First-principles data

DFT-r2SCAN gives SnWO₅ [Pmc2₁] (+1% strain applied along the [001] axis) a lowest optical-branch frequency at the BZ center (negative for an imaginary mode) of 38.57 cm⁻¹, a direction-averaged optical dielectric constant of 3.557 and an orientationally averaged refractive index in the long-wavelength limit of 1.886.
LAK gives Sn7Ge [Cm] a calculated energy gap of 0.00 eV.